YBi$_{3}$Te$_{6}$ in R3m
functional: perturbation theory (r2SCAN)
high-frequency dielectric constant used as input to AMSET: 18.0

MgTeO$_{4}$ in P2$_{1}$/c, temperature: 900, bands: hse06, carriers: holes, doping: 19
functional: perturbation theory (r2SCAN)
high-frequency dielectric constant used as input to AMSET: 3.7

HfTeSe$_{4}$ in P2/m
functional: perturbation theory (r2SCAN)
high-frequency dielectric constant used as input to AMSET: 13.5

Sr4SnN4 in P-1
functional: perturbation theory (r2SCAN+U)
high-frequency dielectric constant used as input to AMSET: 6.0

CdI2-type SiS$_{2}$, temperature: 300, bands: hse06, carriers: holes, doping: 19
functional: perturbation theory (r2SCAN)
high-frequency dielectric constant used as input to AMSET: 6.2

NaSb$_{3}$O$_{4}$Cl$_{2}$ in Amm2
functional: perturbation theory (r2SCAN)
high-frequency dielectric constant used as input to AMSET: 5.0

wolframite-type ScTaO4 in P2/c
functional: perturbation theory (r2SCAN)
high-frequency dielectric constant used as input to AMSET: 4.7

K$_{2}$CuTaSe$_{4}$ in Fddd
functional: perturbation theory (r2SCAN)
high-frequency dielectric constant used as input to AMSET: 4.5

Cu2MgSiS4 in Pmn21
functional: perturbation theory (r2SCAN)
high-frequency dielectric constant used as input to AMSET: 6.0

Cd$_{2}$Zn$_{2}$Te$_{3}$S in C2
functional: perturbation theory (r2SCAN)
high-frequency dielectric constant used as input to AMSET: 7.3

t-LaVO$_{4}$
functional: perturbation theory (r2SCAN)
high-frequency dielectric constant used as input to AMSET: 3.9

Be$_{2}$Ge$_{2}$AsP$_{3}$ in C2
functional: perturbation theory (r2SCAN)
high-frequency dielectric constant used as input to AMSET: 10.0

Li$_{2}$Sn$_{2}$Se$_{3}$ in C2/m
functional: perturbation theory (r2SCAN)
high-frequency dielectric constant used as input to AMSET: 10.8

SrAg$_{2}$GeS$_{4}$ in I222
functional: perturbation theory (r2SCAN)
high-frequency dielectric constant used as input to AMSET: 6.1

SrGa$_{2}$As$_{2}$ in P2/m
functional: perturbation theory (r2SCAN)
high-frequency dielectric constant used as input to AMSET: 11.6

Sr$_{2}$GaGeP in P2$_{1}$/m
functional: perturbation theory (r2SCAN)
high-frequency dielectric constant used as input to AMSET: 13.3